{"compound": "Na6Sn2Zn", "space_group": "C2/m", "method": "HSE06", "high-frequency dielectric constant ε_∞": 14.8, "index of refraction (n)": 3.85, "birefringence Δn": 0.690, "normal-incidence reflectivity from ε_∞": 0.345, "electronic polarizability [Å³ per formula unit]": 49.5}
{"compound": "Ba4Ir3O12Ta", "space_group": "R-3m", "method": "HSE06", "high-frequency dielectric constant ε_∞": 6.01, "index of refraction (n)": 2.45, "birefringence Δn": 0.756, "normal-incidence reflectivity from ε_∞": 0.177, "electronic polarizability [Å³ per formula unit]": 41.3}
{"compound": "S8TlV5", "space_group": "Cm", "method": "r²SCAN and HSE06", "high-frequency dielectric constant ε_∞": 10.5, "lattice contribution to the static dielectric constant": 8.60, "index of refraction (n)": 3.24, "birefringence Δn": 0.468, "normal-incidence reflectivity from ε_∞": 0.280, "electronic polarizability [Å³ per formula unit]": 46.6}
{"compound": "YAg2BiS4", "space_group": "P2/m", "method": "r2SCAN", "high-frequency dielectric constant ε_∞": 10.2, "lattice contribution to the static dielectric constant": 37.7, "index of refraction (n)": 3.20, "birefringence Δn": 0.326, "normal-incidence reflectivity from ε_∞": 0.274, "electronic polarizability [Å³ per formula unit]": 31.5}
{"compound": "Ca2InO6Os", "space_group": "P21/c", "method": "r²SCAN and HSE06", "high-frequency dielectric constant ε_∞": 4.63, "lattice contribution to the static dielectric constant": 12.8, "index of refraction (n)": 2.15, "birefringence Δn": 0.043, "normal-incidence reflectivity from ε_∞": 0.133, "electronic polarizability [Å³ per formula unit]": 16.0}
{"compound": "CuInMo2O8", "space_group": "C2/c", "method": "r2SCAN", "high-frequency dielectric constant ε_∞": 10.0, "lattice contribution to the static dielectric constant": 12.2, "index of refraction (n)": 3.17, "birefringence Δn": 0.703, "normal-incidence reflectivity from ε_∞": 0.271, "electronic polarizability [Å³ per formula unit]": 24.6}
{"compound": "B2Ba2MnO6", "space_group": "C2/m", "method": "HSE06", "high-frequency dielectric constant ε_∞": 3.30, "index of refraction (n)": 1.82, "birefringence Δn": 0.108, "normal-incidence reflectivity from ε_∞": 0.084, "electronic polarizability [Å³ per formula unit]": 14.8}
{"compound": "Cu4HfS4", "space_group": "I-42m", "method": "r2SCAN", "high-frequency dielectric constant ε_∞": 7.66, "lattice contribution to the static dielectric constant": 1.38, "index of refraction (n)": 2.77, "birefringence Δn": 0.035, "normal-incidence reflectivity from ε_∞": 0.220, "electronic polarizability [Å³ per formula unit]": 27.0}
{"compound": "half-Heusler RhSbZr", "method": "r2SCAN", "high-frequency dielectric constant ε_∞": 15.1, "lattice contribution to the static dielectric constant": 6.59, "index of refraction (n)": 3.88, "birefringence Δn": 0.000, "normal-incidence reflectivity from ε_∞": 0.349, "electronic polarizability [Å³ per formula unit]": 12.3}
{"compound": "BiO4Ru", "space_group": "Cmcm", "method": "r²SCAN and PBEsol+U", "high-frequency dielectric constant ε_∞": 14.7, "lattice contribution to the static dielectric constant": 59.7, "index of refraction (n)": 3.83, "birefringence Δn": 0.891, "normal-incidence reflectivity from ε_∞": 0.343, "electronic polarizability [Å³ per formula unit]": 15.2}
{"compound": "HfO5SiSr", "space_group": "C2/c", "method": "r2SCAN", "high-frequency dielectric constant ε_∞": 3.33, "lattice contribution to the static dielectric constant": 19.3, "index of refraction (n)": 1.83, "birefringence Δn": 0.074, "normal-incidence reflectivity from ε_∞": 0.085, "electronic polarizability [Å³ per formula unit]": 11.2}
{"compound": "CsLaO12P4", "space_group": "P21", "method": "HSE06", "high-frequency dielectric constant ε_∞": 2.37, "index of refraction (n)": 1.54, "birefringence Δn": 0.006, "normal-incidence reflectivity from ε_∞": 0.045, "electronic polarizability [Å³ per formula unit]": 22.2}